Computed values

crystal & symmetry & method & result \\
\hline
monoclinic C₁₈H₁₇N₃O & P2₁ & r2SCAN+rVV10 & mean net atomic charge of C from Bader analysis 0.14 e; mean net atomic charge of H from Bader analysis 0.10 e; mean net atomic charge of O from Bader analysis -1.28 e; mean net atomic charge of N from Bader analysis -1.00 e \\
rocksalt calcium oxide & - & r2SCAN & mean net atomic charge of Ca from Bader analysis 1.52 e; mean net atomic charge of O from Bader analysis -1.52 e \\
orthorhombic intermetallic Ti₂IrPd₅ & Pbam & r2SCAN & mean net atomic charge of Ti from Bader analysis 1.59 e; mean net atomic charge of Ir from Bader analysis -0.83 e; mean net atomic charge of Pd from Bader analysis -0.47 e \\
orthorhombic intermetallic UFe₅Sn & Pnma & r2SCAN & mean net atomic charge of U from Bader analysis 1.21 e; mean net atomic charge of Fe from Bader analysis -0.18 e; mean net atomic charge of Sn from Bader analysis -0.29 e \\
rhombohedral rubidium potassium uranium chloride RbK₂UCl₆ & R3 & r2SCAN+U & mean net atomic charge of Rb from Bader analysis 0.88 e; mean net atomic charge of K from Bader analysis 0.87 e; mean net atomic charge of U from Bader analysis 2.14 e; mean net atomic charge of Cl from Bader analysis -0.79 e \\
orthorhombic intermetallic YRhIn₂ & Cmcm & r2SCAN & mean net atomic charge of Y from Bader analysis 1.67 e; mean net atomic charge of Rh from Bader analysis -1.39 e; mean net atomic charge of In from Bader analysis -0.14 e \\
C9H14Cl3HgN & Ama2 & r2SCAN+rVV10 & mean net atomic charge of N from Bader analysis -1.05 e; mean net atomic charge of H from Bader analysis 0.08 e; mean net atomic charge of Hg from Bader analysis 0.87 e; mean net atomic charge of C from Bader analysis 0.09 e; mean net atomic charge of Cl from Bader analysis -0.57 e \\
tetragonal lutetium indium oxide Lu₅In₃O & I4/mcm & r2SCAN & mean net atomic charge of Lu from Bader analysis 1.52 e; mean net atomic charge of In from Bader analysis -2.03 e; mean net atomic charge of O from Bader analysis -1.49 e \\
hexagonal titanium gold antimonide Ti₅AuSb₃ & P6₃/mcm & r2SCAN & mean net atomic charge of Ti from Bader analysis 1.13 e; mean net atomic charge of Au from Bader analysis -1.22 e; mean net atomic charge of Sb from Bader analysis -1.48 e \\
Au5Ga & Cmmm & r2SCAN & mean net atomic charge of Au from Bader analysis -0.15 e; mean net atomic charge of Ga from Bader analysis 0.74 e \\
orthorhombic barium gold germanide Ba₂AuGe₃ & Fmmm & r2SCAN & mean net atomic charge of Ba from Bader analysis 1.29 e; mean net atomic charge of Au from Bader analysis -0.90 e; mean net atomic charge of Ge from Bader analysis -0.56 e \\
NiMn3Am4O12 & P-1 & r2SCAN+U & mean net atomic charge of Ni from Bader analysis 1.34 e; mean net atomic charge of Mn from Bader analysis 1.86 e; mean net atomic charge of Am from Bader analysis 2.09 e; mean net atomic charge of O from Bader analysis -1.27 e \\